Simulation summary

Formula  Space group  System  Method  Remark  Surface energy [J/m²]  experimental value
Sr2ZrTiO6  I4/m  (100) surface, 11.4 Å film  PET-OMat-S (machine-learned potential)  -  0.91  -
Pd$_{4}$S(100) slab  P$\bar{4}$2$_{1}$c  5.1 Å thick film  MACE-MPA-0 (machine-learned potential)  -  0.86  -
AcN(10$\bar{1}$0) slab  P6$_{3}$mc  14.7 Å thick film  DFT (PBEsol)  -  0.76  -
Cu3Sn  P63/mmc  (0001) surface, 4.3 Å film  PBEsol+D3  doubtful: it includes the strain energy of another functional's geometry  1.64  -
ZrO$_{2}$(100) slab  P4$_{2}$/nmc  9.0 Å thick film  DFT-LDA  doubtful: it includes the strain energy of another functional's geometry  1.75  ZrO2 (tetragonal, P42/nmc): mean surface energy = 0.9 J/m² (powder, nanostructure, surface enthalpy, nanocrystalline, area from XRD crystallite size, oxide melt solution calorimetry)
NiCu$_{5}$(001) slab  P2/m  12.5 Å thick film  SevenNet-0 (machine-learned potential)  -  1.17  -
HfTiSi$_{4}$(010) slab  Amm2  7.2 Å thick film  PET-OMat-S (machine-learned potential)  -  1.84  -
TaWGe$_{2}$Si$_{2}$(010) slab  Amm2  7.0 Å thick film  DFT-LDA  doubtful: it includes the strain energy of another functional's geometry  2.30  -
alpha-cristobalite SiO2  P41212  (001) surface, 7.1 Å film  CHGNet 0.3.0 (machine-learned potential)  -  1.86  SiO2 (amorphous): mean surface energy = 0.259 J/m² (296 K, surface in air, HF solution calorimetry)
CdP2  Pna21  (010) surface, 8.2 Å film  DFT (PBE)  -  0.66  -
SrCo2As2  I4/mmm  (101) surface, 11.1 Å film  MACE-MPA-0 (machine-learned potential)  -  0.94  -
AlB2-type NbB$_{2}$(10$\bar{1}$1) slab  -  12.5 Å thick film  r2SCAN meta-GGA  -  1.83  -